crystal	symmetry	method	result	measured
KNbO3	R-3	r2SCANh, of the electrons alone, at long wavelengths	linear birefringence 0.297; refractive index (RI) 1.860	KNbO3 (Amm2): refractive index = 2.2 (single crystal, at 633 nm); KNbO3 (orthorhombic, Amm2): size of the birefringence = 0.1789 (single crystal, at 532 nm)
Na3SnBi2	Imma	r2SCAN+rVV10	1064 nm reflectivity contrast between light polarizations 16 points	-